Simulation summary

Ti4AlC2P (P-6m2); r2SCAN meta-GGA; formation energy -0.9 eV per atom
Fr2MnH5 (I4mm); r2SCAN meta-GGA; formation energy -0.2 eV per atom
Ca4Zn3Al (R-3m); r2SCAN meta-GGA; formation energy -0.2 eV per atom
La2Ir3Ge (R-3m); r2SCAN meta-GGA; formation energy -0.8 eV per atom